Simulation summary

formula & symmetry & system & functional & mean atomic volume [Å^3/atom] \\
\hline
CuPt-ordered In2PAs & R3m & - & DFT-PBEsol & 26.8 \\
S$_{4}$SbV & No. 187 & AFM, alternating (10$\bar{1}$0) planes & PBE+D3(BJ) & 18.9 \\
Cd$_{2}$SSe & No. 8 & - & DFT (LDA) & 25.9 \\
BiGe$_{2}$SbTe$_{5}$ & No. 1 & P1 site ordering, fraction of unlike pairs = 56% & MACE-MPA-0 (machine-learned potential) & 33.3 \\